Calculated properties

(2×1)-reconstructed Ge(100) carrying one Br on every dimer atom, etch step (*Ge)2(*GeBr)GeBr + Cl(g) → (*Ge)2GeBrCl + *GeBr• (Cl• breaking the Ge-Ge dimer bond), 1.28 nm² cell; HSE06-D3(BJ)//r2SCAN+rVV10 with a ωB97M-V cluster correction (remark: r2SCAN+rVV10 missed its lab check on barriers; a barrierless path may exist; semilocal DFT tends to lower or remove radicals' barriers); reverse barrier 0.31 eV
hydroxylated anatase TiO2(001), OH_t density = 4.7 nm⁻² (t = terminal), reaction O-H* + SiH3(NiPr2) → O-SiH3* + HNiPr2 (first ligand exchange), 1.28 nm² cell; RPBE//r2SCAN+rVV10 (remark: r2SCAN+rVV10 missed its lab check on barriers; a barrierless path may exist; a higher saddle may lie on the way; the saddle covers only a later part of the step; the saddle covers only part of the step); reverse barrier (from the adsorbed products) 0.42 eV
a Si dangling bond (backed by two N and one O) near the interface of SiO2 on Si3N4, 0.7 Å into the amorphous Si3N4 from interface 2, total charge +1, reaction: Si-H → bare Si + H on a nearby anion; HSE06 (remark: one path at one site in one model; not checked against measurements); reverse barrier 2.43 eV
(10-10) face of AlN with no preadsorbed species, etch step *AlCl + HCl(g) → *AlCl-Cl + H (on 1 N), where Cl is shared with Al (HCl splitting its H-Cl bond; once the site has reacted with 1 HCl), 0.93 nm² cell; RPBE//r2SCAN+rVV10 (remark: not checked against measurements; a barrierless path may exist; a higher saddle may lie on the way; other bonds change too; the molecule first splits at other atoms; the product isn't quite the equation's; the saddle covers only a later part of the step; the saddle covers only part of the step); reverse barrier 0.06 eV
fluorinated wurtzite ZnO (10-10) surface carrying 11.9 F atoms per nm², etch step *ZnF + *O + HF(g) + HF(g) → *ZnF-F + *O-H + HF(g), where F is shared with Zn and Zn (HF splitting its H-F bond over ZnF and O, with a second HF as the proton's relay), at a site with one Zn that starts bonded to O at 1.88, O at 1.93, O at 1.99 and F at 2.05 Å, 1.34 nm² cell; r2SCAN+rVV10 (remark: not checked against measurements; a barrierless path may exist; a higher saddle may lie on the way; the saddle covers only a later part of the step; the saddle covers only part of the step; the saddle may be that of another motion; the surface is metastable, as it has a lower form); reverse barrier (from the adsorbed products) 0.06 eV
(2×1)-reconstructed Si(100) carrying one Cl on every dimer atom, etch step Cl(g) → Cl (on its neighbour Si), with the surface's C-Si (the named bond) parted (the first reaction of Cl• near the C-Si dimer bond of (*Si)2(*SiCl)CCl; C in place of the reacting Si atom), 1.18 nm² cell; RPBE//r2SCAN+rVV10 (remark: r2SCAN+rVV10 missed its lab check on barriers; another bond may react more easily; its electronic state is in doubt; semilocal DFT tends to lower or remove radicals' barriers; the etchant has already bound at the start; the saddle covers only part of the step; the saddle may be that of another motion); reverse barrier 1.46 eV
a Si dangling bond (backed by one Ge, one O and one Si) near the interface of SiO2 on Si0.5Ge0.5(001) strained to Si, 0.7 Å into the Si0.5Ge0.5 from interface 2, total charge -1, reaction: Si-H + H in a bond of the channel → bare Si + H2; HISS (remark: one path at one site in one model; the bonds that change differ from those named; the products have a lower arrangement; the same calculation in HSE06 missed its lab check); reverse barrier 0.25 eV; reaction energy (final less initial state) 1.13 eV
bare Rh(111) facet, reaction CCTBA → CO* + C11H10Co2O5* (dissociative adsorption), 0.99 nm² cell; RPBE//r2SCAN+rVV10 (remark: r2SCAN+rVV10 missed its lab check on barriers; its electronic state is in doubt; other bonds change too; r2SCAN+rVV10's magnetism here may be an artefact); reverse barrier 1.74 eV